compound, space group, case, method, result, measured
KGaTi2O6, Amm2, no spin, DFT (r2SCAN), density 3.76 g/cc; atomisation energy per atom 5.84 eV/atom, -
TiO2, "Fd-3m, #227", -, DFT (r2SCAN), density 3.63 g/cc; atomisation energy per atom 6.57 eV/atom, "TiO2 (rutile, P42/mnm): density = 4.23 g/cm³ (natural mineral), cohesive energy = 6.6 eV per atom"
CaIr2B, "P6222, #180", -, DFT-PBE, magnetic moment per atom 0.00 Bohr magnetons per atom, -
Cs2Cu2ZrTe4, "P42/mcm, #132", spin-unpolarized, DFT-PBE, formation enthalpy -0.77 eV/atom, -
NaC7, "P2/m, #10", -, r2SCAN+rVV10, formation enthalpy 0.04 eV/atom, -
MnTcI6, "P-62m, #189", -, r2SCAN+U+rVV10, theoretical VBM–CBM gap 0.27 eV, -
RhTeI, "C2/m, #12", -, r2SCAN+D3, formation enthalpy -0.42 eV/atom, -
Cu3O4, "C2/m, #12", -, r2SCAN+rVV10, theoretical VBM–CBM gap 0.27 eV, -